DFT results

crystal	system	functional	remark	result
CH2CHCHCHCHCH adsorbed on Cu(111)	-	rev-vdW-DF2	-	shortest bond from adsorbate C to surface Cu 1.98 Å; longest C-C bond length within the adsorbate 1.45 Å
aqueous [In(C3H2O4)(OH)(H2O)3]	octahedral, singlet, ligand bound by 2 carboxyl O; ligand, in any protonation state: malonate	ωB97M-V/SMD//B3LYP-D4 with 12 explicit outer waters	-	total intrinsic atomic orbital charge on the outer waters 0.08 e
amorphous Ga-Zn oxide (Ga:Zn = 5:1)	O atom (bonded to 3 Ga; 3.26 Å from the defect) at interstitial H (charge -1; as a hydroxyl; nearest metals Ga at 2.5 Å, Ga at 2.6 Å, Ga at 2.6 Å, Ga at 2.7 Å and Ga at 2.8 Å)	HSE06 on r2SCAN geometries	such values missed their lab check; a learned potential made the glass; metals trap two of the electrons, and in HSE06 such forms are almost never as stable as charge +1	quadrupole coupling C_Q of ¹⁷O 4.71 MHz
gaseous PO(OMe)	name: methoxooxophosphorus	ωB97X-D3(BJ)	-	shortest P-O distance (center to ligand) 1.468 Å; longest P-O distance (center to ligand) 1.598 Å; O-P-O angle 112 degrees
InGaZnO4 (amorphous, low density, 5.53 g/cm³)	O atom (neighbours Ga at 1.82 Å (which has 4 O), Zn at 1.87 Å (4 O), Zn at 1.98 Å (4 O); 2.62 Å from the defect) at interstitial H (charge 0; as H on metal; nearest metals Zn at 1.8 Å, Zn at 1.8 Å, Zn at 3.4 Å, Zn at 3.4 Å and Ga at 3.5 Å)	LAK on r2SCAN geometries	a learned potential made the glass; this form is never the stable one in HSE06	net s spin on the atom (in its PAW sphere) 0.003 electrons; net p spin on the atom (in its PAW sphere) 0.073 electrons
gas-phase reaction Cu(guan) → Cu + guan	guan: N,N'-diisopropyl-2-dimethylamidoguanidinato	a collision-limit estimate on PBE0-D3(BJ)	not checked against measurements	log10 of an upper bound on the high-pressure rate constant in s⁻¹ (200 °C) -9.6; log10 of an upper bound on the high-pressure rate constant in s⁻¹ (300 °C) -4.9; log10 of an upper bound on the high-pressure rate constant in s⁻¹ (400 °C) -1.7
fourth intermediate in the aqueous cleavage of the Si-N bond of Si(NH2)(OH)2-NHSiH3 (a cluster model of silicon nitride) by OH⁻	3 further explicit waters, etchant at 1 mol/L, associative path; at this point: adduct	ωB97M-V/SMD//B3LYP-D4	-	Si-N Wiberg bond order (bond to the leaving group) 0.37; intrinsic atomic orbital charge on the central Si 1.79 e; intrinsic atomic orbital charge on the leaving N -0.96 e
bare C54-TiSi2(001)	surface Ti atom (bonded to 8 Si, and to O of the adsorbate; 0.1 Å above the adsorbate-free surface's top heavy atom; one of 2 alike) beside intact adsorbed MoO2Cl2, coverage 0.64 per nm²	r2SCAN on r2SCAN+rVV10 geometries	the thin slab distorts; the surface is metastable, as it has a lower form; partly dissociated, with a bond stretched by over 18%; at best metastable, as a reacted form is lower	Bader charge of Ti (ground state) 1.47 e; Bader charge of Ti (with the core hole, counting its charge) 1.07 e; range of the initial-state Ti 2p3/2 shifts over the like atoms (highest less lowest) 0.24 eV